InGaN2 in P3m1, No. 156, neutral nitrogen vacancy (next to 3 Ga and 1 In), relative to the pure elements, supercell of 36 atoms by LDA (remark: doubtful: it includes the strain energy of another functional's geometry) → ΔE_f 3.03 eV
AgCrSe2 in R3m, No. 160, neutral interstitial fluorine, biaxially strained by +1% in the (0001) plane, supercell of 28 atoms, pure-element chemical potentials by r2SCAN (remark: doubtful: it includes the strain energy of another functional's geometry) → ΔE_f -1.44 eV
Ta2NbN3 in P-6, No. 174, neutral niobium vacancy, relative to the pure elements, supercell of 36 atoms by PBEsol → ΔE_f 4.35 eV
Sn3Ge4Si3 in P1, No. 1, neutral antisite tin on the germanium sublattice (next to 2 Ge, 1 Si and 1 Sn), relative to the pure elements, supercell of 30 atoms by r²SCAN+rVV10 (remark: doubtful: it includes the strain energy of another functional's geometry) → ΔE_f 0.12 eV
CdZnTe2 in P-4m2, No. 115, neutral zinc vacancy, relative to the pure elements, supercell of 32 atoms by SevenNet-0+D3(BJ) (machine-learned potential) → ΔE_f 1.32 eV
HfTa2NbC4 in P2/m, No. 10, neutral carbon vacancy (next to 1 Hf, 2 Nb and 3 Ta), relative to the pure elements, supercell of 32 atoms by r2SCAN (remark: doubtful: it includes the strain energy of another functional's geometry) → ΔE_f 0.59 eV
WMoS2Te2 in P3m1, No. 156, neutral molybdenum vacancy, relative to the pure elements, supercell of 24 atoms by LDA (remark: doubtful: it includes the strain energy of another functional's geometry) → ΔE_f 4.11 eV
In4As3P in P-43m, neutral As-on-In antisite, 32-atom cell, from the pure elements by PBE → ΔE_f 1.54 eV
Zr2SiGeO8 in C2, No. 5, neutral zirconium vacancy (site 2 of 2), relative to the pure elements, supercell of 24 atoms by r2SCAN → ΔE_f 17.54 eV
GeSiO4 in Cmmm, No. 65, neutral oxygen self-interstitial, relative to the pure elements, supercell of 24 atoms by SevenNet-0 (machine-learned potential) → ΔE_f 2.72 eV
Ga6P5As in P3m1, neutral O interstitial, 36-atom cell, from the pure elements by MACE-MPA-0 (machine-learned potential) → ΔE_f -1.37 eV
HfWCN in P3m1, No. 156, neutral antisite carbon on the nitrogen sublattice, relative to the pure elements, supercell of 36 atoms by r2SCAN → ΔE_f 1.91 eV
TiRuO4 in P-421m, No. 113, neutral oxygen vacancy (next to 2 Ru and 1 Ti), relative to the pure elements, supercell of 24 atoms by PBE → ΔE_f 3.62 eV
chalcopyrite AgInS2 in I-42d, neutral S vacancy, 32-atom cell, from the pure elements by PBEsol → ΔE_f 1.87 eV
Pb2Pd3As in R-3m, neutral Pb-on-Pd antisite, 24-atom cell, from the pure elements by r²SCAN+rVV10 → ΔE_f 1.63 eV
Ti2Al5 in R-3m, No. 166, neutral aluminum vacancy (site 3 of 3), 28-atom cell, Ti-rich growth conditions by optB88-vdW (remark: doubtful: it includes the strain energy of another functional's geometry) → ΔE_f 0.36 eV
CdHgTe2 in R3m, No. 160, neutral antisite tellurium on the cadmium sublattice, relative to the pure elements, supercell of 28 atoms by MACE-MPA-0 (machine-learned potential) → ΔE_f 1.87 eV
Hf3TaSi8 in C222, neutral Hf vacancy (next to 2 Hf, 10 Si and 2 Ta), 24-atom cell, from the pure elements by LDA (remark: doubtful: it includes the strain energy of another functional's geometry) → ΔE_f 4.38 eV
Al4P3Sb in Amm2, No. 38, neutral antisite antimony on the aluminum sublattice (next to 2 P and 2 Sb), relative to the pure elements, supercell of 32 atoms by revPBE+D3(BJ) (remark: doubtful: it includes the strain energy of another functional's geometry) → ΔE_f 2.49 eV
Hf2NbCN2 in P3m1, No. 156, neutral carbon self-interstitial, relative to the pure elements, supercell of 24 atoms by r2SCAN → ΔE_f 4.02 eV
Sn2GeSiO8 in C2/m, No. 12, neutral antisite germanium on the tin sublattice, relative to the pure elements, supercell of 36 atoms by PBEsol → ΔE_f -0.13 eV
Al2AsP in P3m1, neutral Li interstitial, 36-atom cell, from the pure elements by PBEsol (remark: doubtful: it includes the strain energy of another functional's geometry) → ΔE_f 0.34 eV
InHF2 in P4/mmm, No. 123, neutral hydrogen self-interstitial, relative to the pure elements, supercell of 32 atoms by SevenNet-l3i5 (machine-learned potential) → ΔE_f 2.43 eV
Bi2O2Se in I4/mmm, No. 139, neutral bismuth vacancy, relative to the pure elements, supercell of 25 atoms by PBEsol → ΔE_f 4.46 eV
InGa3GeO8 in P1, No. 1, neutral oxygen self-interstitial, relative to the pure elements, supercell of 26 atoms by SevenNet-l3i5 (machine-learned potential) → ΔE_f 1.40 eV
Se in P3121, No. 152, neutral interstitial hydrogen, relative to the pure elements, supercell of 27 atoms by PBE+D3(BJ) (remark: doubtful: it includes the strain energy of another functional's geometry) → ΔE_f 1.04 eV
TiTaRe2 in Fm-3m, No. 225, neutral titanium vacancy, relative to the pure elements, supercell of 32 atoms by rVV10 (remark: doubtful: it includes the strain energy of another functional's geometry) → ΔE_f 5.26 eV
NbWIr2O8 in Cmmm, neutral W-on-Ir antisite, 24-atom cell, from the pure elements by PBEsol → ΔE_f -2.46 eV
Si4C3Ge in Amm2, No. 38, neutral carbon self-interstitial, relative to the pure elements, supercell of 48 atoms by r²SCAN+rVV10 (remark: doubtful: it includes the strain energy of another functional's geometry) → ΔE_f 1.96 eV
Zn4SSeTe2 in P3m1, neutral Te vacancy (site 1 of 2), 32-atom cell, from the pure elements by PBE → ΔE_f 2.72 eV
LaYAl2O6 in R32, No. 155, neutral antisite lanthanum on the yttrium sublattice, relative to the pure elements, supercell of 40 atoms by SevenNet-l3i5 (machine-learned potential) → ΔE_f -0.15 eV
GeSi2N4 in Pm, neutral Ge vacancy (site 1 of 2), 28-atom cell, from the pure elements by SevenNet-0 (machine-learned potential) → ΔE_f 8.44 eV